First-principles data

hybrid DFT (HSE06) run on BaAgBiSe3 (P21/m), (010) surface, 8.5 Å film finished: ionization energy = 5.3 eV
vdW-DF3-opt1 run on Mg2SeI2, Te at the Se position (TeSe) in a sheet, 1 in every 9 substituted finished: electron affinity χ = 3.8 eV
DFT (PBEsol) run on Li2CeN2 (P-3m1), (10-11) surface, 10.7 Å film finished: ionization energy = 3.2 eV
DFT (r2SCAN) run on TlCrVI6 (P312) finished: hole effective mass (harmonic mean over directions) = 2.029 mₑ, largest local magnetic moment (spin contribution) = 3.033 Bohr magnetons
DFT (r2SCAN) run on Au7Ag3Sn2 (P2/m), In at the Sn position (InSn), 1 in every 4 substituted finished: density of states within about 0.4 eV of the Fermi energy = 0.330 states/eV per atom
DFT (r2SCAN) run on YPd6Cu6 (C2/m) finished: lattice parameter a = 9.868 Å, lattice parameter b = 8.743 Å, lattice parameter c = 4.952 Å
hybrid DFT (HSE06) run on (101)-oriented Hf5Fe4Pd surface (P4/mmm), 9.1 Å thin film finished: density of states within about 0.2 eV of the Fermi energy = 0.386 states/eV per atom
hybrid DFT (HSE06) run on Y8P3S4 (C2/m), neutral H interstitial (H_{i}), 30-atom supercell, referenced to the pure elements (remark: doubtful: it includes the strain energy of another functional's geometry) finished: E_f = -0.4 eV
r2SCAN+rVV10 run on Fe4Pd3Ni (C2/m) finished: density of states within about 0.2 eV of the Fermi energy = 0.677 states/eV per atom, electron spin polarization in an energy window around EF = -59.33 %, largest local magnetic moment (spin contribution) = 3.237 Bohr magnetons
HSE03 run on chalcopyrite CuGaSe2 (I-42d) finished: calculated widest gap in the density of states around EF = 1.165 eV, calculated highest occupied to lowest unoccupied eigenvalue gap = 1.165 eV; vs measured: band gap = 1.68 eV (chalcopyrite)
DFT (r2SCAN) run on Pd7AlGe2 (I4/mmm) finished: enthalpy of formation = -0.6 eV atom⁻¹
WC run on ZrS2, atomically thin sheet finished: calculated widest gap in the density of states around EF = 1.190 eV, calculated highest occupied to lowest unoccupied eigenvalue gap = 1.190 eV
hybrid DFT (HSE06) run on 6H-SiC (P63mc), Mo at the Si position (MoSi) (site 1 of 3), 4.17% Mo substitution finished: calculated highest occupied to lowest unoccupied eigenvalue gap = 0.931 eV, total spin magnetic moment of the cell = 2 Bohr magnetons, largest local magnetic moment (spin contribution) = 1.109 Bohr magnetons
DD-r2SCANH run on LN-type ZnSnO3, Ag at the Sn position (AgSn), 1 in every 8 substituted (remark: doubtful: the run may have ended in a false, metastable or unconverged electronic or spin state) finished: calculated widest gap in the density of states around EF = 1.257 eV, calculated highest occupied to lowest unoccupied eigenvalue gap = 0.000 eV; vs measured: undoped ZnSnO3 (R3c): band gap = 3.4 eV
SCAN run on (11-20)-oriented NaAcPo2 surface (R-3m), 9.6 Å thin film finished: calculated smallest direct gap = 1.732 eV
hybrid DFT (HSE06) run on (010)-oriented ordered CdS0.25Se0.75 surface (C2/m), 9.8 Å thin film (remark: doubtful: it includes the strain energy of another functional's geometry) finished: γ_surf = 0.6 J m-2
hybrid DFT (HSE06) run on Cs3Au2I (P4/mmm), neutral I vacancy, 24-atom cell (remark: doubtful) finished: total spin magnetic moment of the cell = 0.245 Bohr magnetons, largest local magnetic moment (spin contribution) = 0.002 Bohr magnetons
DFT (r2SCAN) run on ordered Si0.5Sn0.5 (P3m1), Bi at the Sn position (BiSn) (site 1 of 4), 1 in every 16 substituted finished: lattice parameter a = 4.275 Å, lattice parameter c = 13.89 Å, mean dopant–neighbour distance over the 4 closest atoms = 2.722 Å, per-atom volume change ΔV/V0 = 1.151 %
HSE06+D3(BJ) run on gamma-InSe finished: calculated widest gap in the density of states around EF = 1.196 eV, calculated highest occupied to lowest unoccupied eigenvalue gap = 1.196 eV; vs measured: band gap = 1.26 eV (γ, single crystal, 300 K, direct)
hybrid DFT (HSE06) run on (010)-oriented MgCd2Te3 surface (Cc), 13.7 Å thin film finished: mean nearest-neighbour (NN) spacing = 2.780 Å, vertical distance between the film's topmost and bottommost nuclei = 11.99 Å, closest atom–atom distance = 2.738 Å
AM05 run on Zr5CN4 (Immm), (010) surface, 9.1 Å film finished: density of states within about 0.2 eV of the Fermi energy = 0.324 states/eV per atom
PET-OMAD-S (machine-learned potential) run on Ti4GaC2S (P-6m2) finished: bulk modulus K = 152 GPa
r2SCAN+D3(BJ) run on CdHg2S2Se (C2), Cl substituting for Se, 1 in 4 finished: lattice parameter a = 6.952 Å, lattice parameter b = 4.156 Å, lattice parameter c = 9.801 Å, mean dopant–neighbour distance over the 2 closest atoms = 2.678 Å, per-atom volume change ΔV/V0 = -2.899 %
HISS run on (10-10)-oriented BaTlSb surface (P63mc), 16.7 Å thin film (remark: doubtful: it includes the strain energy of another functional's geometry) finished: γ_surf = 0.7 J m-2